## LiNa3O2 (space group R-3m)
DFT-LDA results
remark: doubtful
hole eff. mass (directional harmonic avg.): 3.073 m_e

## SnGeBi4S8 (space group C2/m, monoclinic)
GLLB-SC results
remark: doubtful
hole eff. mass (directional harmonic avg.): 0.551 m_e

## ZrHfBa2O6 (space group Fm-3m, cubic), ε_biax = +1% in the (001) plane, all other strains zero
DFT (PBEsol) results
remark: doubtful
hole eff. mass (directional harmonic avg.): 1.173 m_e

## WO3 (space group Pbca, orthorhombic), +2% axial strain in the [001] direction
LAK results
remark: doubtful
hole eff. mass (directional harmonic avg.): 1.710 m_e

## Zn2CdMgTe4 (space group Cm, monoclinic)
DFT (PBEsol) results
hole eff. mass (directional harmonic avg.): 0.241 m_e

## PbHfSr2O6 (space group Amm2, orthorhombic)
DFT (PBE) results
hole eff. mass (directional harmonic avg.): 1.914 m_e

## CdSiO3 (space group Imm2, orthorhombic), in the ZnSiO3 lattice
DFT (r2SCAN) results
hole eff. mass (directional harmonic avg.): 0.946 m_e

## RbLuSeTe (space group Pmm2)
PW91 results
remark: doubtful
hole eff. mass (directional harmonic avg.): 0.904 m_e

## GaScAlN3 (space group I4mm, tetragonal)
DFT (PBEsol) results
hole eff. mass (directional harmonic avg.): 0.312 m_e

## SnSi5C6 (space group P3m1)
GFN1-xTB (tight binding) results
hole eff. mass (directional harmonic avg.): 1.193 m_e
arithmetic mean of the Voigt and Reuss shear moduli: 123.8 GPa
Young's modulus (Voigt–Reuss–Hill average): 308.0 GPa
elastic constant C11: 396.1 GPa
elastic constant C12: 127.4 GPa

## BiSBr, two-dimensional structure, in-plane strain: +0.75%, biaxial
DFT (PBE) results
remark: doubtful
hole eff. mass (directional harmonic avg.): 0.291 m_e

## PbGe3SSe3 (space group R3m, rhombohedral)
DFT (PBEsol) results
hole eff. mass (directional harmonic avg.): 0.256 m_e

## Mo4S7Se (space group P3m1, trigonal), at p = 1 GPa
GFN1-xTB (tight binding) results
remark: doubtful: it relaxed to a cell whose proportions differ from the given one's by over 8%
hole eff. mass (directional harmonic avg.): 1.044 m_e

## wurtzite BP, -1% biaxial strain parallel to (0001)
DFT (r2SCAN) results
hole eff. mass (directional harmonic avg.): 0.344 m_e
ΔE vs. the undeformed cell: 3.754 meV atom⁻¹
average in-plane normal stress (+ tensile, − compressive): -5.072 GPa

## beta-Li2SO4
DFT (r2SCAN) results
remark: doubtful
hole eff. mass (directional harmonic avg.): 6.537 m_e

## TlY2CuS4 (space group Cmcm)
r2SCAN+rVV10 results
hole eff. mass (directional harmonic avg.): 0.748 m_e

## Ta2LiKSe6 (space group R3, rhombohedral)
DFT (PBEsol) results
remark: doubtful: the gap is so narrow that the bands may be inverted
hole eff. mass (directional harmonic avg.): 0.679 m_e

## La3AgGeS7 (space group P63), +2% biaxial strain in the (0001) plane, other dimensions held
DFT (r2SCAN) results
hole eff. mass (directional harmonic avg.): 1.140 m_e
ΔE vs. the undeformed cell: 7.746 meV atom⁻¹
average in-plane normal stress (+ tensile, − compressive): 2.655 GPa

## ZrHf3O8 (space group P-4m2, tetragonal), +1% axial strain in the [100] direction
DFT (PBE) results
remark: doubtful: the differences between the cells may be largely numerical noise or rounding
hole eff. mass (directional harmonic avg.): 1.248 m_e

## VIn2PO8 (space group Amm2, orthorhombic), +3.6% biaxial strain parallel to (001)
DFT (PBEsol) results
remark: doubtful
hole eff. mass (directional harmonic avg.): 1.626 m_e

## Na2WO4 (space group Fd-3m)
DFT-LDA results
hole eff. mass (directional harmonic avg.): 4.254 m_e

## Zn2Mg3O5 (space group R-3m, rhombohedral)
DFT (PBEsol) results
hole eff. mass (directional harmonic avg.): 1.188 m_e
arithmetic mean of the Voigt and Reuss shear moduli: 94.67 GPa
Young's modulus (Voigt–Reuss–Hill average): 239.2 GPa
elastic constant C11: 311.6 GPa
elastic constant C12: 100.4 GPa

## MgPbSSe (space group R3m, rhombohedral)
DFT (PBE) results
hole eff. mass (directional harmonic avg.): 1.033 m_e
arithmetic mean of the Voigt and Reuss shear moduli: 11.33 GPa
Young's modulus (Voigt–Reuss–Hill average): 30.86 GPa
elastic constant C11: 56.14 GPa
elastic constant C12: 30.43 GPa

## tetragonal ZrO2, uniaxial strain ∥ [110]: +3.6%, transverse dimensions constant
DFT (r2SCAN) results
remark: doubtful
hole eff. mass (directional harmonic avg.): 1.373 m_e

## ringwoodite (Mg2SiO4), -2.4% axial strain in the [110] direction
DFT (PBEsol) results
remark: doubtful
hole eff. mass (directional harmonic avg.): 1.922 m_e

## ZrLi2TeO6 (space group R3, rhombohedral), -0.8% biaxial strain parallel to (0001)
LDA+SOC results
remark: doubtful
hole eff. mass (directional harmonic avg.): 2.458 m_e

## PtTiS4 (space group P2/m, monoclinic), in the ZrPtS4 lattice
DFT (r2SCAN) results
hole eff. mass (directional harmonic avg.): 0.578 m_e

## Ga3PAs2 (space group Cm, monoclinic), +1.2% axial strain in the [001] direction
DFT (PBE) results
hole eff. mass (directional harmonic avg.): 0.104 m_e
ΔE vs. the undeformed cell: 0.897 meV atom⁻¹
uniaxial stress (tension positive): 1.148 GPa

## Ga4Te3S (space group P3m1, trigonal)
PBE+D3 results
hole eff. mass (directional harmonic avg.): 0.354 m_e
arithmetic mean of the Voigt and Reuss shear moduli: 15.18 GPa
Young's modulus (Voigt–Reuss–Hill average): 38.23 GPa
elastic constant C11: 72.27 GPa
elastic constant C12: 20.01 GPa

## TiZrHf2Ba4O12 (space group I4mm, tetragonal), -0.5% axial strain in the [100] direction
DFT (PBE) results
remark: doubtful
hole eff. mass (directional harmonic avg.): 1.245 m_e

## Ga2Sc5N7 (space group C2/m, monoclinic)
DFT (PBE) results
hole eff. mass (directional harmonic avg.): 0.425 m_e

## Bi2InScO6 (space group R3, rhombohedral), +4.5% shear, axes [0001] and [11-20]
DFT (PBE) results
remark: doubtful
hole eff. mass (directional harmonic avg.): 4.158 m_e